Calculated properties

Formula  Space group  Method  Energy relative to the C2221 order [meV/atom]
gallium aluminum nitride (Ga₂AlN₃)  F222  DFT (PBEsol)  0.865